Computed values

PBE0-D3(BJ)//ωB97X-D3(BJ) predicts that Mo⁻ formation from gaseous Mo(PH3) by electron attachment with loss of neutral PH3 (remark: not checked against measurements; a species has a lower, rearranged form) has a thermochemical threshold at 0 K of -0.12 eV.
ωB97M-V//ωB97X-D3(BJ) predicts that the gas-phase dissociative electron attachment e⁻ + SiH2Cl2 → SiHCl2⁻ + H (remark: not checked against measurements) has a thermochemical threshold at 0 K of 1.48 eV.
r2SCAN-D4//ωB97X-D3(BJ) gives the gas-phase ion-pair formation e⁻ + BCl2(dmp) → BCl(dmp)⁺ + Cl⁻ + e⁻ (dmp: 3-dimethylaminopropyl) (remark: not checked against measurements) a thermochemical threshold at 0 K of 6.05 eV.
PBE0-D3(BJ)//ωB97X-D3(BJ) predicts that the gas-phase dissociative ionization e⁻ + Si(allyl)F3 → SiF3 + allyl⁺ + 2 e⁻ (remark: not checked against measurements) has a thermochemical threshold at 0 K of 11.61 eV.
B2GP-PLYP-D3(BJ)//ωB97X-D3(BJ) gives the dissociative attachment process e + MoBr2(CO)3 → Br + MoBr(CO)3⁻ in the gas phase (remark: not checked against measurements; a ground state's spin is unsure) a thermochemical threshold at 0 K of -1.09 eV.
ωB97M-V//ωB97X-D3(BJ) gives the gas-phase dissociative electron attachment e⁻ + Ge(iPr)Cl3 → GeCl3 + iPr⁻ (remark: not checked against measurements) a thermochemical threshold at 0 K of 3.43 eV.
ωB97M-V//ωB97X-D3(BJ) predicts that the gas-phase dissociative ionization e⁻ + SnMe(NH2)2 → SnMe(NH2)⁺ + NH2 + 2 e⁻ (remark: not checked against measurements) has a thermochemical threshold at 0 K of 9.61 eV.
r2SCAN-D4//ωB97X-D3(BJ) gives the gas-phase dissociative ionization e⁻ + InCl2(NiPr2) → InCl(NiPr2) + Cl⁺ + 2 e⁻ (remark: not checked against measurements) a thermochemical threshold at 0 K of 16.65 eV.